DFT results

formula, symmetry, theory, result
Cu2BeS2, C222, HSE, computed minimum vertical gap between the valence and conduction bands 2.45 eV; density 4.09 g/cm³; decomposition energy ΔEd (compound minus competing phases) 195 meV/atom
α-BaZn2As2, Pnma, HSE, computed minimum vertical gap between the valence and conduction bands 0.78 eV
molybdenum nitride trichloride, P4_2nm, HSE, computed minimum vertical gap between the valence and conduction bands 2.89 eV
Li3AuS2, Ibam, HSE, computed minimum vertical gap between the valence and conduction bands 2.81 eV
RbYSe2, R-3m, HSE, computed minimum vertical gap between the valence and conduction bands 3.63 eV
ThTi2O6, C2/c, GGA-PBE, computed minimum vertical gap between the valence and conduction bands 3.33 eV
TlIrO2, R-3m, HSE06+D3, computed minimum vertical gap between the valence and conduction bands 1.04 eV; density 13.30 g/cm³; decomposition energy ΔEd (compound minus competing phases) 79 meV/atom
Hf(TeO3)2, P21/c, GGA-PBE, computed minimum vertical gap between the valence and conduction bands 3.78 eV